Relaxed structures from a DFT study of an ordered monolayer of the silanetriol C11H24O3Si (O-H* + R-Si(OH)3 → O-Si(OH)2R* + H2O, R = undec-10-enyl) on 4H-SiC(0001), with one OH on each top Si atom

They can include metastable forms, forms that only their symmetry keeps from distorting, and reference structures, such as a clean host or a free molecule. Many lattices were held, and may come from another functional. Learned potentials proposed many of the starting structures, and made any amorphous part.

A slab (42 C, 54 H, 9 O and 22 Si atoms), relaxed in rev-vdW-DF2 with the first 15 atoms held:
127
Lattice="-5.3259 -6.1498 0 2.663 -4.6124 0 0 0 48" pbc="T T F"
H -2.663 -7.687 1
H 0 -6.149 1
H -2.663 -4.612 1
H 0 -3.075 1
H 0 0 1
C -2.663 -7.687 2.098
C 0 -6.15 2.098
C -2.663 -4.612 2.098
C 0 -3.075 2.098
C 0 0 2.098
Si -1.775 -9.225 2.729
Si -1.775 -6.15 2.729
Si 0.888 -4.612 2.729
Si -1.775 -3.075 2.729
Si 0.888 -1.538 2.729
C -1.775 -9.226 4.624
C -1.775 -6.151 4.626
C 0.888 -4.613 4.622
C -1.775 -3.075 4.625
C 0.887 -1.536 4.625
Si -2.664 -7.691 5.258
Si 0.001 -6.149 5.26
Si -2.662 -4.613 5.261
Si 2.66 -4.61 5.263
Si 0.003 -3.076 5.255
C -2.666 -7.694 7.146
C 0.006 -3.077 7.14
C 0.003 -6.148 7.153
C -2.662 -4.614 7.153
C 2.657 -4.61 7.158
Si -0.892 -7.684 7.784
Si -3.552 -6.16 7.782
Si -0.881 -4.602 7.792
Si 1.766 -3.069 7.81
Si -0.877 -1.551 7.787
C -0.891 -7.679 9.682
C -3.554 -6.168 9.673
C -0.883 -4.599 9.693
C 1.763 -3.064 9.731
C -0.867 -1.559 9.678
Si -2.65 -7.683 10.338
Si 0.021 -6.141 10.257
Si -2.675 -4.625 10.258
Si -0.002 -0.004 10.27
Si -0.008 -3.086 10.415
O 0.285 -6.087 11.883
O -2.791 -4.829 11.868
O 2.584 -4.651 11.932
O -2.568 -7.704 11.998
O -0.022 -3.159 12.103
H 1.784 -5.152 12.25
H -0.447 -5.983 12.555
H -2.581 -4.133 12.557
H -4.377 -5.962 13.064
Si -2.582 -7.179 13.539
Si -0.468 -3.067 13.709
O -2.093 -3.474 13.846
O -3.871 -6.24 13.902
O -1.293 -6.156 13.859
H 0.01 -7.315 14.115
H -1.627 -5.284 14.177
O -0.485 -1.575 14.324
H 0.32 -0.969 14.322
H -2.804 -9.397 14.574
H 0.548 -5.159 14.675
H -1.285 -8.673 14.907
C -2.357 -8.442 14.853
C 0.262 -4.173 15.033
H 1.202 -3.74 15.375
H -1.652 -4.588 16.092
H -3.933 -7.966 16.299
C -2.828 -8.012 16.254
C -0.602 -4.315 16.311
H -2.474 -6.992 16.497
H -0.061 -6.366 16.722
H -0.656 -3.343 16.839
H -2.46 -10.035 16.905
C 0.009 -5.383 17.23
C -2.299 -9.008 17.288
H 1.094 -5.188 17.337
H -1.198 -8.896 17.359
H -1.699 -5.686 18.544
C -0.61 -5.49 18.626
H 1.314 -2.878 18.612
C -2.912 -8.91 18.682
H -0.089 -7.565 18.946
H -2.737 -7.905 19.111
H -5.141 -6.363 19.126
H -0.513 -4.518 19.15
C 0.052 -6.593 19.457
H -1.516 -1.808 19.47
C -2.334 -9.984 19.602
H -3.9 -5.233 19.668
H -1.539 -6.891 20.904
C -0.446 -6.708 20.9
C -2.916 -10.023 21.012
H 1.314 -4.03 20.959
H -2.548 -4.171 21.134
H 0.243 -1.338 21.339
H -0.296 -5.744 21.422
H -2.77 -9.043 21.506
C -2.402 -3.214 21.671
H -1.31 -3.028 21.657
C -4.938 -6.515 21.851
H -3.842 -6.354 21.876
H -1.29 -8.184 23.146
C -2.862 -3.383 23.121
H -2.301 -5.46 23.232
H 1.436 -5.267 23.266
C -0.136 -0.467 23.281
H 0.428 -2.533 23.518
H -0.039 -7.058 23.685
H -2.663 -10.265 23.805
C -2.135 -4.539 23.826
H -1.043 -4.36 23.815
H -3.674 -7.541 24.104
C 0.563 -1.582 24.073
C -2.59 -4.777 25.234
H -3.672 -4.904 25.377
C 0.04 -1.741 25.468
H -1.037 -1.936 25.559
H -0.701 -4.726 26.204
C -1.784 -4.853 26.297
H -3.468 -7.617 26.526
C 0.782 -1.662 26.575
H -2.177 -5.042 27.298
H 0.343 -1.79 27.567

A slab (42 C, 54 H, 9 O and 22 Si atoms), relaxed in rev-vdW-DF2 with the first 15 atoms held:
127
Lattice="-5.3259 -6.1498 0 2.663 -4.6124 0 0 0 48" pbc="T T F"
H -2.663 -7.687 1
H 0 -6.149 1
H -2.663 -4.612 1
H 0 -3.075 1
H 0 0 1
C -2.663 -7.687 2.098
C 0 -6.15 2.098
C -2.663 -4.612 2.098
C 0 -3.075 2.098
C 0 0 2.098
Si -1.775 -9.225 2.729
Si -1.775 -6.15 2.729
Si 0.888 -4.612 2.729
Si -1.775 -3.075 2.729
Si 0.888 -1.538 2.729
C -1.775 -9.225 4.622
C -4.437 -7.688 4.625
C -1.777 -6.147 4.625
C 0.888 -4.614 4.626
C -1.774 -3.077 4.624
Si -2.66 -7.688 5.255
Si -0.001 -6.154 5.256
Si -5.324 -6.149 5.26
Si -2.666 -4.61 5.264
Si 0.002 -3.076 5.26
C -2.656 -7.688 7.141
C -0.003 -6.157 7.143
C -5.322 -6.147 7.153
C -2.67 -4.608 7.161
C 0.002 -3.077 7.152
Si -3.542 -9.212 7.79
Si -0.898 -7.679 7.815
Si -3.54 -6.165 7.79
Si -0.889 -4.625 7.779
Si -0.894 -1.535 7.779
C -3.544 -9.208 9.69
C -0.902 -7.672 9.743
C -3.531 -6.173 9.684
C -0.893 -4.637 9.667
C -0.893 -1.531 9.672
Si -5.31 -6.143 10.248
Si -0.015 -3.092 10.235
Si -2.667 -4.615 10.268
Si -2.674 -7.697 10.43
Si 0.018 -6.142 10.354
O -0.124 -3.292 11.847
O -5.073 -6.096 11.875
O -2.73 -4.627 11.927
O 0.131 -6.136 12.012
O -2.695 -7.761 12.132
H -3.508 -5.121 12.296
H 2.176 -4.371 12.515
H 0.054 -2.535 12.472
H -1.695 -4.471 13.037
Si 0.143 -5.612 13.565
Si -3.22 -7.603 13.713
O 0.498 -1.93 13.811
O -1.205 -4.746 13.889
O 1.379 -4.528 13.915
O -3.371 -6.038 14.167
H 0.488 -2.832 14.211
H -2.516 -5.525 14.282
H 2.159 -5.02 14.271
H -1.397 -2.831 14.642
H -0.417 -7.692 14.705
C 0.337 -6.912 14.851
H -2.162 -9.474 15.167
C -2.57 -8.466 15.292
H -1.762 -7.859 15.71
H 0.833 -3.011 16.107
C -3.709 -8.417 16.34
H -4.202 -7.427 16.291
C 0.403 -6.445 16.319
H 1.332 -5.861 16.471
H -0.767 -4.613 16.516
H -1.736 -6.078 16.597
C -0.767 -5.646 16.908
H -2.131 -2.742 16.939
C -3.299 -8.64 17.802
H -2.998 -9.694 17.962
H -2.417 -8.021 18.056
C -0.699 -5.64 18.436
H -0.047 -2.681 18.372
H 0.606 -1.053 18.544
H -2.839 -5.514 18.703
C 0.847 -2.123 18.711
H -0.582 -6.685 18.786
H 0.215 -5.111 18.771
H -2.007 -3.966 18.886
C -1.926 -5.044 19.121
C 1.024 -2.352 20.211
H 1.2 -3.429 20.406
H -3.4 -7.971 20.573
C -1.912 -5.241 20.637
H -1.107 -2.368 20.579
H -4.058 -5.157 20.838
H -0.344 -0.797 20.831
H -1.812 -6.322 20.857
C -0.204 -1.883 20.998
H -0.585 -8.229 21.138
H -1.013 -4.761 21.07
C -3.167 -4.707 21.319
C -0.14 -2.156 22.5
H 0.002 -3.241 22.673
H 0.379 -6.784 22.826
C -3.216 -4.98 22.821
H -2.709 -9.507 22.906
H 0.75 -1.659 22.933
H -3.129 -6.069 22.995
H 1.139 -5.214 23.105
H -1.926 -7.984 23.265
H -2.339 -4.521 23.316
C -1.384 -1.689 23.254
C -1.845 -9.076 23.448
C -1.308 -1.981 24.761
C -2.032 -9.327 24.915
H -1.132 -3.066 24.901
H -0.801 -6.741 25.212
H -0.436 -1.455 25.19
H -2.978 -8.956 25.333
H -2.875 -5.721 25.364
C 0.109 -6.19 25.488
C -3.832 -5.336 25.724
C 0.032 -5.224 26.408
H 0.919 -4.659 26.711
H -4.049 -5.476 26.785
H -0.911 -4.961 26.891

A slab (42 C, 54 H, 9 O and 22 Si atoms), relaxed in rev-vdW-DF2 with the first 15 atoms held:
127
Lattice="-5.3259 -6.1498 0 2.663 -4.6124 0 0 0 48" pbc="T T F"
H -2.663 -7.687 1
H 0 -6.149 1
H -2.663 -4.612 1
H 0 -3.075 1
H 0 0 1
C -2.663 -7.687 2.098
C 0 -6.15 2.098
C -2.663 -4.612 2.098
C 0 -3.075 2.098
C 0 0 2.098
Si -1.775 -9.225 2.729
Si -1.775 -6.15 2.729
Si 0.888 -4.612 2.729
Si -1.775 -3.075 2.729
Si 0.888 -1.538 2.729
C -1.773 -9.227 4.624
C -1.774 -6.151 4.625
C 0.887 -4.611 4.624
C -1.776 -3.074 4.626
C 0.887 -1.536 4.624
Si -2.662 -7.691 5.253
Si 0 -6.147 5.263
Si -2.66 -4.614 5.261
Si 2.66 -4.611 5.261
Si -0.001 -3.074 5.257
C -2.662 -7.695 7.138
C -0.001 -3.072 7.144
C 0.001 -6.144 7.158
C -2.658 -4.615 7.155
C 2.657 -4.61 7.156
Si -0.889 -7.688 7.781
Si -3.549 -6.164 7.775
Si -0.88 -4.598 7.806
Si 1.763 -3.068 7.796
Si -0.884 -1.545 7.795
C -0.883 -7.69 9.672
C -3.553 -6.182 9.665
C -0.879 -4.59 9.719
C 1.753 -3.062 9.702
C -0.884 -1.545 9.699
Si 2.651 -4.61 10.246
Si -2.641 -7.701 10.311
Si 0.003 -6.148 10.287
Si -2.675 -4.642 10.269
Si -0.01 -3.051 10.425
O 0.141 -6.166 11.927
O -2.786 -4.912 11.874
O 2.556 -4.501 11.915
O -2.497 -7.889 11.966
O -0.018 -2.91 12.098
H -2.639 -9.698 12.155
H -0.644 -6.238 12.533
H -2.461 -4.248 12.556
H -4.61 -6.659 13.025
H 0.856 -5.048 13.178
Si -2.608 -7.528 13.586
Si -0.259 -3.211 13.743
O -4.127 -7.042 13.825
O -1.904 -3.654 13.807
O -1.461 -6.392 13.981
O 0.646 -4.551 14.008
H -1.706 -5.447 14.128
H -2.496 -2.971 14.198
H -3.914 -4.809 14.285
H -2.908 -9.705 14.712
C -2.134 -8.925 14.707
H -0.978 -1.484 15.339
C -0.292 -2.343 15.428
H 0.676 -1.916 15.707
H -1.301 -4.192 16.135
C -1.816 -8.521 16.16
H -1.053 -7.72 16.192
C -0.751 -3.326 16.54
H -2.711 -8.093 16.648
H -3.02 -5.46 16.567
H 1.172 -4.281 16.669
H -4.688 -5.952 16.846
C -3.987 -5.108 16.978
H -1.465 -2.813 17.212
C 0.428 -3.845 17.36
H -0.403 -5.764 17.907
H 0.929 -2.99 17.856
C 0.056 -4.889 18.411
C -3.832 -4.804 18.466
H -0.627 -1.113 18.524
H -3.152 -3.94 18.593
H -2.144 -9.088 18.875
H -2.278 -6.23 18.95
H -3.906 -6.886 19.063
H -0.72 -4.482 19.089
C 1.269 -5.34 19.222
C -3.303 -5.986 19.281
H 1.723 -4.456 19.71
H -2.139 -2.675 19.808
C 0.985 -6.401 20.283
H 0.358 -2.513 20.326
C -3.3 -5.734 20.79
H 0.238 -6.014 20.999
H -2.816 -4.763 21.001
C -0.423 -2.202 21.048
H -4.341 -5.621 21.149
H -1.549 -6.915 21.215
H -3.048 -7.817 21.315
C -2.592 -6.843 21.569
H -0.932 -4.248 21.558
H -0.02 -1.316 21.57
C -0.626 -3.319 22.07
H 1.465 -3.819 22.191
H -1.451 -3.055 22.757
C 0.641 -3.575 22.894
C -2.592 -6.668 23.088
H -0.764 -7.806 23.4
H -2.164 -5.685 23.359
H 0.924 -2.64 23.407
H -2.239 -8.758 23.498
H -3.633 -6.655 23.47
H 0.241 -5.663 23.52
C -1.8 -7.783 23.785
C 0.507 -4.67 23.906
C 0.676 -4.512 25.223
C -1.776 -7.685 25.281
H -2.392 -3.539 25.605
H 0.947 -3.539 25.645
H -2.732 -7.432 25.761
H 0.547 -5.343 25.918
C -0.7 -7.896 26.043
H -0.748 -7.831 27.132

A slab (23 C, 28 H, 5 O and 13 Si atoms), relaxed in rev-vdW-DF2 with the first 9 atoms held:
69
Lattice="-2.663 -4.6124 0 2.663 -4.6124 0 0 0 48" pbc="T T F"
H 0 -6.149 1
H 0 -3.075 1
H 0 0 1
C 0 -6.15 2.098
C 0 -3.075 2.098
C 0 0 2.098
Si 0.888 -4.612 2.729
Si -1.775 -3.075 2.729
Si 0.888 -1.538 2.729
C 0.888 -4.613 4.626
C -1.775 -3.075 4.625
C 0.887 -1.537 4.625
Si -0.001 -6.151 5.26
Si -2.662 -4.612 5.261
Si 0.001 -3.075 5.257
C 0.002 -3.075 7.147
C -0.002 -6.152 7.153
C -2.661 -4.612 7.156
Si -0.881 -4.608 7.793
Si 1.771 -3.077 7.797
Si -0.889 -1.542 7.786
C 1.771 -6.152 9.678
C -0.878 -4.603 9.694
C 1.766 -3.076 9.707
Si 0 -6.147 10.294
Si -0.008 -3.056 10.347
Si 0.001 -0.002 10.283
O -2.615 -4.622 11.946
O -0.107 -6.055 11.958
O -0.033 -2.925 11.986
H -1.888 -5.219 12.249
H 0.18 -6.816 12.539
H 0.656 -5.028 13.265
Si -0.161 -3.026 13.643
H 0.308 -8.388 13.888
O 0.873 -7.595 13.998
O 0.62 -4.416 14.038
H -1.209 -5.859 14.232
C 0.561 -1.685 14.699
H -0.192 -0.889 14.826
H 1.596 -3.124 15.974
C 0.989 -2.21 16.091
H -0.057 -5.41 16.171
H 0.097 -2.503 16.679
C -0.842 -5.786 16.851
H -1.471 -4.91 17.11
H 0.394 -7.254 17.836
H 1.516 -4.995 17.977
C -0.169 -6.338 18.108
C 0.793 -5.335 18.745
H -0.928 -6.658 18.848
H 0.233 -4.428 19.049
H -0.533 -2.173 19.626
H -2.106 -4.514 19.766
C 1.563 -5.888 19.944
C -0.136 -0.259 20.554
H 0.851 -6.239 20.715
H 1.96 -3.978 20.882
H -1.441 -6.32 21.421
H -0.336 -4.064 21.414
C -1.987 -5.407 21.732
C -0.983 -4.375 22.26
H -0.001 -1.103 22.549
H -1.517 -3.464 22.587
H 0.269 -5.904 23.25
C -0.118 -4.883 23.374
C 0.216 -4.193 24.469
H -0.148 -3.174 24.635
H 0.869 -4.616 25.235

A slab (23 C, 28 H, 5 O and 13 Si atoms), relaxed in rev-vdW-DF2 with the first 9 atoms held:
69
Lattice="-2.663 -4.6124 0 2.663 -4.6124 0 0 0 48" pbc="T T F"
H 0 -6.149 1
H 0 -3.075 1
H 0 0 1
C 0 -6.15 2.098
C 0 -3.075 2.098
C 0 0 2.098
Si 0.888 -4.612 2.729
Si -1.775 -3.075 2.729
Si 0.888 -1.538 2.729
C -1.774 -6.149 4.625
C 0.887 -4.612 4.625
C -1.775 -3.075 4.626
Si 0.002 -6.15 5.261
Si 2.661 -4.613 5.26
Si 0.001 -3.073 5.258
C 0.001 -3.071 7.147
C 0.003 -6.15 7.155
C 2.66 -4.613 7.153
Si -0.887 -4.606 7.781
Si 1.773 -3.075 7.792
Si -0.884 -1.541 7.802
C -0.891 -4.598 9.664
C 1.771 -3.067 9.695
C -0.882 -1.539 9.72
Si 0.003 -9.208 10.296
Si -0.007 -6.129 10.286
Si 0.001 -3.086 10.344
O -0.061 -6.043 11.947
O -2.557 -4.638 11.959
O 0.011 -3.189 11.984
H -0.796 -5.444 12.227
H -0.198 -8.502 12.55
H 2.014 -5.678 13.251
Si 0.159 -3.071 13.636
H -0.316 -6.919 13.821
O -0.868 -7.716 13.965
O -0.618 -1.677 14.024
H -1.447 -4.844 14.244
C -0.553 -4.404 14.708
H 0.198 -5.202 14.835
H -1.584 -2.955 15.975
C -0.98 -3.87 16.097
H 0.054 -0.656 16.177
H -0.089 -3.579 16.686
C -1.818 -4.902 16.856
H -1.196 -5.785 17.105
H -0.363 -8.036 17.86
H 1.131 -5.654 17.981
C -2.478 -4.351 18.12
C 1.87 -5.346 18.747
H -1.712 -4.054 18.861
H -0.249 -1.659 19.027
H 0.578 -3.885 19.677
H -0.567 -6.126 19.783
C 1.128 -4.802 19.967
C 0.149 -5.81 20.566
H 1.858 -4.484 20.737
H 0.699 -6.728 20.857
H 0.329 -1.943 21.448
H -1.147 -4.348 21.507
C -0.625 -5.288 21.776
C -1.652 -6.307 22.287
H 0.076 -5.031 22.59
H 1.519 -2.638 22.558
H 2.484 -4.79 23.371
C 0.2 -1.207 23.449
C -0.095 -1.924 24.537
H 0.266 -2.951 24.658
H -0.71 -1.519 25.343

A slab (23 C, 28 H, 5 O and 13 Si atoms), relaxed in rev-vdW-DF2 with the first 9 atoms held:
69
Lattice="-2.663 -4.6124 0 2.663 -4.6124 0 0 0 48" pbc="T T F"
H 0 -6.149 1
H 0 -3.075 1
H 0 0 1
C 0 -6.15 2.098
C 0 -3.075 2.098
C 0 0 2.098
Si 0.888 -4.612 2.729
Si -1.775 -3.075 2.729
Si 0.888 -1.538 2.729
C -1.775 -6.149 4.626
C 0.887 -4.611 4.625
C -1.775 -3.076 4.625
Si 0.002 -6.151 5.257
Si 2.661 -4.612 5.26
Si 0.001 -3.073 5.261
C 0.003 -6.152 7.146
C 2.66 -4.612 7.153
C 0.001 -3.071 7.155
Si -0.885 -7.682 7.795
Si 1.772 -6.148 7.801
Si -0.886 -4.618 7.778
C -0.882 -7.682 9.703
C 1.771 -6.152 9.718
C -0.886 -4.625 9.657
Si -2.651 -4.612 10.295
Si 0.002 -3.098 10.277
Si -0.009 -6.144 10.353
O -2.492 -4.523 11.944
O -0.046 -3.253 11.941
O -0.07 -6.095 11.995
H -0.809 -3.852 12.172
H -0.213 -0.598 12.585
H -0.303 -2.243 13.281
H -0.464 -8.25 13.513
Si 0.226 -6.163 13.637
O -0.764 -1.493 13.749
O -0.438 -7.551 14.197
H -0.136 -3.831 14.273
C -0.379 -4.8 14.724
H -1.477 -4.853 14.812
H 1.364 -4.828 16.035
C 0.265 -4.787 16.129
H 0.055 -2.648 16.184
H -0.039 -5.679 16.708
C -0.118 -3.501 16.868
H -1.207 -3.503 17.08
H 1.75 -3.279 17.926
H 0.452 -1.105 18.022
C 0.666 -3.25 18.155
C 0.318 -1.9 18.783
H 0.486 -4.064 18.884
H -0.76 -1.883 19.043
H -0.443 -6.161 19.75
H -1.779 -4.026 19.835
C -1.518 -6.162 20.019
C -1.894 -4.806 20.614
H 1.028 -2.341 20.784
H 2.356 -4.806 20.878
H -1.271 -2.297 21.501
H 0.004 -4.457 21.603
C -1.077 -4.412 21.844
C -1.424 -3.004 22.342
H 0.164 -7.558 22.595
H -1.244 -5.142 22.656
H 0.472 -2.772 23.454
C -0.604 -2.554 23.512
C -1.076 -1.912 24.585
H 0.523 -6.289 24.685
H -0.42 -1.591 25.397

A slab (12 C, 6 H, 3 O and 12 Si atoms), relaxed in rev-vdW-DF2 with the first 9 atoms held:
33
Lattice="-2.663 -4.6124 0 2.663 -4.6124 0 0 0 48" pbc="T T F"
H 0 -6.149 1
H 0 -3.075 1
H 0 0 1
C 0 -6.15 2.098
C 0 -3.075 2.098
C 0 0 2.098
Si 0.888 -4.612 2.729
Si -1.775 -3.075 2.729
Si 0.888 -1.538 2.729
C 0.888 -4.612 4.625
C -1.775 -3.075 4.624
C 0.888 -1.537 4.624
Si 0 -6.15 5.259
Si 0 -3.075 5.259
Si 0 0 5.259
C 0 -6.15 7.15
C -2.662 -4.612 7.15
C 0 -3.075 7.15
Si -0.887 -4.612 7.79
Si 1.775 -3.075 7.791
Si -0.888 -1.537 7.79
C 1.769 -6.155 9.691
C -0.892 -4.619 9.689
C 1.769 -3.082 9.692
Si -0.01 -6.159 10.309
Si 2.656 -4.621 10.305
Si -0.01 -3.084 10.309
O 0.001 -9.173 11.976
O -0.035 -6.127 11.975
O -0.017 -3.043 11.977
H -0.322 -6.966 12.392
H -0.5 -3.783 12.401
H -0.3 -0.771 12.416

A slab (50 C, 58 H, 11 O and 30 Si atoms), relaxed in rev-vdW-DF2 with the first 21 atoms held:
149
Lattice="-7.9889 -7.6873 0 2.663 -4.6124 0 0 0 48" pbc="T T F"
H -5.326 -9.224 1
H -2.663 -7.687 1
H -5.326 -6.15 1
H 0 -6.149 1
H -2.663 -4.612 1
H 0 -3.075 1
H 0 0 1
C -5.326 -9.225 2.098
C -2.663 -7.687 2.098
C -5.326 -6.15 2.098
C 0 -6.15 2.098
C -2.663 -4.612 2.098
C 0 -3.075 2.098
C 0 0 2.098
Si -4.438 -10.762 2.729
Si -4.438 -7.687 2.729
Si -1.775 -6.15 2.729
Si -4.438 -4.612 2.729
Si 0.888 -4.612 2.729
Si -1.775 -3.075 2.729
Si 0.888 -1.538 2.729
C -4.435 -10.761 4.624
C -4.437 -7.684 4.627
C -1.779 -6.15 4.626
C -4.44 -4.61 4.631
C 0.889 -4.616 4.622
C -1.777 -3.077 4.623
C 0.889 -1.538 4.622
Si -5.324 -9.223 5.254
Si -7.985 -7.686 5.254
Si -2.665 -7.686 5.27
Si -0.004 -6.153 5.255
Si -5.325 -6.149 5.268
Si -2.666 -4.612 5.265
Si 0.001 -3.078 5.25
C -5.322 -9.222 7.14
C -7.984 -7.684 7.143
C -0.006 -6.154 7.141
C 0.002 -3.079 7.134
C -2.666 -7.686 7.171
C -5.325 -6.151 7.167
C -2.666 -4.612 7.16
Si -6.211 -10.752 7.771
Si -3.558 -9.228 7.803
Si -6.208 -7.697 7.795
Si -0.887 -7.687 7.807
Si -3.551 -6.144 7.816
Si -0.886 -4.615 7.785
Si -0.89 -1.54 7.758
C -0.886 -1.539 9.635
C -6.209 -10.747 9.664
C -3.563 -9.235 9.705
C -6.21 -7.708 9.707
C -0.883 -7.685 9.719
C -3.548 -6.143 9.735
C -0.879 -4.612 9.678
Si 2.644 -4.611 10.227
Si -2.659 -7.703 10.31
Si -5.332 -6.161 10.317
Si 0.027 -6.141 10.307
Si -2.635 -4.603 10.348
Si 0.008 -3.063 10.259
Si -5.326 -9.239 10.38
O -5.332 -12.186 11.885
O 0.298 -6.144 11.927
O 0.161 -3 11.911
O -2.663 -7.808 11.978
O -5.373 -6.24 11.997
O -2.506 -4.579 11.975
O -5.216 -9.226 12.053
H -3.473 -8.261 12.307
H -6.201 -6.677 12.307
H 1.875 -4.076 12.327
H -0.645 -2.7 12.385
H -0.412 -6.128 12.639
H -7.495 -8.427 13.139
H -1.946 -7.013 13.401
H -4.563 -5.436 13.351
Si -2.45 -4.839 13.613
Si -5.567 -9.351 13.714
O -1.532 -6.218 13.827
H -1.68 -2.565 13.914
O -6.979 -8.553 13.982
O -4.005 -5.069 14.084
O -5.837 -10.904 14.176
H -4.091 -7.514 14.317
H -5.121 -11.542 14.405
C -1.601 -3.473 14.537
H -0.522 -3.706 14.599
H -3.319 -9.032 14.789
C -4.287 -8.508 14.759
H 0.86 -5.612 15.508
H -0.585 -7.643 15.898
C -2.145 -3.08 15.926
C -4.811 -8.279 16.199
H -5.87 -7.962 16.171
H -3.928 -6.323 16.247
C -1.591 -1.711 16.331
H -0.486 -1.764 16.397
H -1.877 -3.846 16.677
H -4.791 -9.228 16.767
C -4.01 -7.193 16.924
H -2.974 -7.543 17.104
H 0.834 -3.689 17.05
H -0.605 -5.713 17.552
C 0.501 -5.75 17.625
H -4.064 -4.671 17.926
C 1.038 -4.346 17.919
H 2.143 -4.39 18.008
H -5.728 -6.55 18.067
C -4.644 -6.721 18.234
H 0.729 -6.42 18.475
H 0.848 -1.652 18.646
C -4.014 -5.422 18.739
H -2.935 -5.584 18.933
H -4.573 -7.509 19.008
H -0.644 -3.648 19.088
C 0.458 -3.718 19.185
H -1.512 -7.391 19.536
C 1.034 -2.336 19.496
H -5.853 -10.106 19.583
H -3.091 -9.32 19.814
C -4.666 -4.834 19.991
H 0.646 -4.386 20.047
C -1.387 -8.101 20.376
H -6.977 -7.331 20.428
H -2.956 -3.62 20.498
H -0.611 -1.552 20.675
H -4.572 -5.542 20.837
C 0.475 -1.732 20.785
H -5.724 -8.302 21.212
C -6.817 -8.114 21.192
H -1.394 -5.416 21.263
H -3.038 -7.296 21.538
H 0.588 -2.468 21.604
C -1.954 -7.488 21.655
C -1.239 -6.186 22.041
H -4.825 -10.172 22.075
H -0.147 -6.387 22.055
H -1.853 -8.217 22.482
C -7.245 -7.614 22.54
C -4.88 -10.958 22.834
H -1.818 -3.598 22.875
H -7.302 -8.375 23.331
C -1.641 -5.648 23.381
C -1.89 -4.364 23.652
H -5.173 -10.654 23.842
H -1.713 -6.389 24.188
H -2.16 -4.028 24.655

A slab (50 C, 58 H, 11 O and 30 Si atoms), relaxed in rev-vdW-DF2 with the first 21 atoms held:
149
Lattice="-7.9889 -7.6873 0 2.663 -4.6124 0 0 0 48" pbc="T T F"
H -5.326 -9.224 1
H -2.663 -7.687 1
H -5.326 -6.15 1
H 0 -6.149 1
H -2.663 -4.612 1
H 0 -3.075 1
H 0 0 1
C -5.326 -9.225 2.098
C -2.663 -7.687 2.098
C -5.326 -6.15 2.098
C 0 -6.15 2.098
C -2.663 -4.612 2.098
C 0 -3.075 2.098
C 0 0 2.098
Si -4.438 -10.762 2.729
Si -4.438 -7.687 2.729
Si -1.775 -6.15 2.729
Si -4.438 -4.612 2.729
Si 0.888 -4.612 2.729
Si -1.775 -3.075 2.729
Si 0.888 -1.538 2.729
C -4.44 -10.762 4.629
C -7.1 -9.223 4.625
C -4.439 -7.687 4.624
C -1.775 -6.151 4.625
C -4.439 -4.614 4.624
C 0.889 -4.612 4.626
C -1.776 -3.075 4.622
Si -5.325 -9.221 5.263
Si -2.664 -7.689 5.258
Si -5.327 -6.151 5.261
Si 0.002 -6.15 5.258
Si -2.664 -4.613 5.256
Si -0.001 -3.072 5.254
Si 0.001 -0.002 5.266
C -2.665 -7.69 7.147
C -2.663 -4.613 7.145
C -0.002 -3.071 7.14
C -5.324 -9.219 7.157
C -5.325 -6.152 7.152
C 0.001 -6.15 7.15
C 0 -0.003 7.165
Si -3.545 -9.229 7.797
Si -6.21 -7.681 7.808
Si -0.892 -7.688 7.782
Si -3.55 -6.152 7.789
Si -0.885 -4.606 7.778
Si 1.769 -3.069 7.781
Si -0.89 -1.546 7.8
C -3.538 -9.233 9.696
C -6.207 -7.676 9.73
C -0.892 -7.684 9.677
C -3.542 -6.148 9.683
C -0.881 -4.597 9.668
C 1.764 -3.063 9.666
C -0.893 -1.547 9.724
Si -5.333 -12.281 10.273
Si -5.309 -9.23 10.296
Si -2.66 -7.688 10.313
Si -0.022 -6.141 10.289
Si -2.653 -4.601 10.272
Si 0.009 -3.08 10.341
Si -5.293 -6.138 10.365
O -5.16 -9.247 11.938
O -2.455 -4.58 11.924
O 2.561 -4.509 11.939
O -2.508 -7.708 11.96
O -5.127 -6.12 11.998
O -0.115 -6.044 11.957
O 0.16 -3.162 12.002
H -0.969 -5.627 12.249
H 1.669 -4.162 12.194
H -3.304 -7.825 12.532
H -3.201 -4.268 12.476
H -5.952 -9.139 12.55
H -4.583 -10.355 13.263
H -7.427 -8.281 13.282
H -2.093 -2.14 13.257
Si 0.017 -2.752 13.635
O -7.014 -9.067 13.74
Si -5.156 -6.136 13.663
H -1.613 -8.456 13.949
O -1.545 -2.506 14.006
O -4.093 -10.673 14.06
O -4.469 -7.543 14.198
H -5.058 -8.311 14.344
H -3.108 -5.05 14.531
C -4.183 -4.792 14.505
H 0.325 -4.944 14.739
H 1.832 -4.011 14.738
C 0.739 -3.93 14.873
H -1.815 -7.013 15.685
C -4.694 -4.521 15.941
H -3.134 -9.138 15.953
H -7.161 -9.039 15.955
C 0.444 -3.45 16.323
C -1.546 -7.774 16.446
H -0.65 -3.371 16.462
H -3.102 -3.15 16.499
H -5.791 -9.902 16.65
H -4.366 -5.33 16.621
C 1.094 -2.116 16.702
H 0.785 -4.238 17.02
H -1.934 -5.247 17.333
H -7.078 -7.208 17.413
H -3.244 -7.37 17.72
C -2.138 -7.342 17.786
H -0.428 -1.551 18.125
C 0.679 -1.566 18.065
C -1.677 -5.935 18.162
H -0.571 -5.924 18.222
C -6.781 -7.833 18.278
H -5.673 -7.847 18.269
H -1.857 -8.061 18.58
H -4.374 -9.744 18.861
H -1.994 -3.302 18.902
H 1.021 -2.227 18.884
H -3.355 -5.36 19.405
C -2.248 -5.375 19.463
C -7.267 -7.168 19.564
H 2.277 -4.075 19.569
C -4.069 -10.361 19.729
H -5.624 -5.78 19.695
C -1.724 -3.968 19.744
H -0.616 -4.001 19.752
H -1.992 -6.038 20.311
H -6.969 -7.774 20.441
H -4.166 -7.608 20.443
H 0.898 -5.89 20.546
C -4.499 -9.682 21.029
H -2.737 -8.459 21.031
H -3.299 -3.211 21.037
H -5.599 -9.562 21.052
C -2.202 -3.351 21.057
C -3.822 -8.319 21.215
H -0.421 -2.163 21.272
C -1.518 -2.007 21.339
H -4.243 -10.339 21.881
H -1.992 -4.05 21.888
H -4.437 -5.728 22.018
H 0.591 -4.011 22.115
C -3.995 -7.724 22.579
C 0.825 -6.039 22.683
C -4.288 -6.445 22.83
C 0.581 -4.749 22.923
H -3.835 -8.41 23.422
H -1.848 -2.138 23.521
H -4.376 -6.063 23.849
H 0.376 -4.376 23.929
